First-principles data

formula  symmetry  functional  compression modulus [GPa]
MgHgS2  R3m  GGA-PBEsol  59